DFT results

1. Sr2Cu3Ga4Ge in P-4m2, no. 115, tin incorporated on the germanium sublattice (Sn_Ge), 1 out of 4: WC density of states within about 0.4 eV of the Fermi level 0.387 states/eV per atom
2. CaPtAuAl2 in P4/nmm: MGGAC density of states within about 0.4 eV of the Fermi level 0.484 states/eV per atom
3. La3AgAl3Ge2 in P31m, no. 157, neutral germanium vacancy (V_Ge), simulation box of 27 atoms: LDA density of states within about 0.4 eV of the Fermi level 0.494 states/eV per atom
4. Sr3IrN3 in P63/m, no. 176: PBEsol density of states within about 0.4 eV of the Fermi level 0.611 states/eV per atom
5. InNiO3 in Pnma, no. 62: BEEF-vdW density of states within about 0.4 eV of the Fermi level 0.273 states/eV per atom, spin polarisation near the Fermi level 22.29 %, largest spin moment on one atom 0.710 μB
6. SrPt4B in P6/mmm, no. 191: rMS-RPBEl density of states within about 0.4 eV of the Fermi level 0.523 states/eV per atom
7. Zr2WTi2C5 in R3m, no. 160: PBEsol density of states within about 0.4 eV of the Fermi level 0.264 states/eV per atom
8. Hf2Pt9Sb in P4/mmm, Zr substituting for Hf, 1 in 4: vdW-DF3-opt1 density of states within about 0.4 eV of the Fermi level 0.410 states/eV per atom
9. LaPd7 in Fm-3m, no. 225: HSE06 density of states within about 0.4 eV of the Fermi level 0.685 states/eV per atom
10. NbMnNiAl in F-43m, no. 216: LDA density of states within about 0.4 eV of the Fermi level 0.818 states/eV per atom
11. AlB2-type ZrB2 in P6/mmm, Mg substituting for Zr, 1 in 8: AM05 density of states within about 0.4 eV of the Fermi level 0.140 states/eV per atom
12. Pd3In in Pm-3m, no. 221, copper incorporated on the indium sublattice (Cu_In), doped with 12.5% copper: r2SCAN density of states within about 0.4 eV of the Fermi level 0.763 states/eV per atom
13. Ni2CuSb in Fm-3m, no. 225: HSE12s density of states within about 0.4 eV of the Fermi level 0.316 states/eV per atom
14. PdTa2Te6 in C2/m, no. 12: r²SCAN+SOC density of states within about 0.4 eV of the Fermi level 0.275 states/eV per atom
15. HfZr2PtAu2Al3 in Amm2, no. 38: MGGAC density of states within about 0.4 eV of the Fermi level 0.374 states/eV per atom
16. ordered AlAs0.5Sb0.5 in Cm, no. 8, phosphorus incorporated on the antimony sublattice (P_Sb) (site 2 of 3), 1 out of 8: HSE06 density of states within about 0.4 eV of the Fermi level 0.232 states/eV per atom
17. Hf2ZrCo4Si4 in Immm, neutral Si-on-Co antisite, 33-atom cell: HSE06 density of states within about 0.4 eV of the Fermi level 0.329 states/eV per atom
18. AuAg2In in I-4m2, no. 119, mercury incorporated on the indium sublattice (Hg_In), 1 out of 8: r2SCAN density of states within about 0.4 eV of the Fermi level 0.300 states/eV per atom
19. silver arsenate (Ag3AsO4) in P-43n, no. 218, gallium incorporated on the arsenic sublattice (Ga_As), 1 out of 4: r2SCAN density of states within about 0.4 eV of the Fermi level 0.424 states/eV per atom
20. La2Rh4AuAs3 in P-4m2, neutral Rh vacancy (site 3 of 3), 30-atom cell: PBEsol density of states within about 0.4 eV of the Fermi level 0.609 states/eV per atom
21. HfTi2SnS8 in C2/m, no. 12: LDA density of states within about 0.4 eV of the Fermi level 0.236 states/eV per atom
22. Y6Al2O in Fm-3m, no. 225, germanium incorporated on the aluminum sublattice (Ge_Al), doped with 25% germanium: LDA density of states within about 0.4 eV of the Fermi level 0.922 states/eV per atom
23. Y5C in R-3m, no. 166, neutral yttrium vacancy (V_Y) (site 3 of 3), simulation box of 24 atoms: BEEF-vdW density of states within about 0.4 eV of the Fermi level 1.329 states/eV per atom
24. tantalum digermanide (TaGe2) in P3212, no. 153, antimony incorporated on the germanium sublattice (Sb_Ge), 1 out of 18: PBEsol density of states within about 0.4 eV of the Fermi level 0.327 states/eV per atom
25. La6NO5 in C2/m: HSE06 density of states within about 0.4 eV of the Fermi level 0.334 states/eV per atom
26. Nb5GaSb2 in C2/c, Cd substituting for Ga, 1 in 4: SG4 density of states within about 0.4 eV of the Fermi level 0.581 states/eV per atom
27. ZrAu3Al2 in P63/mmc, In substituting for Au (11-fold site), 1 in 18: r2SCAN density of states within about 0.4 eV of the Fermi level 0.387 states/eV per atom
28. ordered Zr0.25Ti0.75Zn2 in P3m1, no. 156, copper incorporated on the zinc sublattice (Cu_Zn) (site 1 of 4), 1 out of 24: HISS density of states within about 0.4 eV of the Fermi level 0.318 states/eV per atom, spin polarisation near the Fermi level -6.74 %, net spin moment of the cell 18.67 μB, largest spin moment on one atom 1.661 μB
29. AgAl5 in P-3m1, no. 164, silicon incorporated on the aluminum sublattice (Si_Al) (site 1 of 3), 1 out of 20: LDA density of states within about 0.4 eV of the Fermi level 0.388 states/eV per atom
30. Pt5SnSb in P4/mmm, no. 123, silicon incorporated on the antimony sublattice (Si_Sb), 1 out of 4: r²SCAN-L density of states within about 0.4 eV of the Fermi level 0.336 states/eV per atom
31. Ir3InAl2 in P4/mmm, no. 123, silver incorporated on the indium sublattice (Ag_In), 1 out of 4: r²SCAN+SOC density of states within about 0.4 eV of the Fermi level 0.257 states/eV per atom
32. Cu3SbSe4 in I-42m: r²SCAN+SOC density of states within about 0.4 eV of the Fermi level 0.335 states/eV per atom